Simulation summary

According to an optimally tuned hybrid with spin-orbit coupling, monoclinic WYN3 (C2/c) has a calculated E_gap of 3.4 eV.
According to hybrid DFT (HSE06), orthorhombic MnLi2N2 (Ibam) has a calculated E_gap of 1.9 eV.
According to hybrid DFT (HSE06), rhombohedral In2Hg2Te (R-3m) has a calculated E_gap of 0.0 eV.
At the G0W0 with spin-orbit coupling level, orthorhombic TaAg2KSe4 (Ama2) shows a calculated E_gap of 2.8 eV.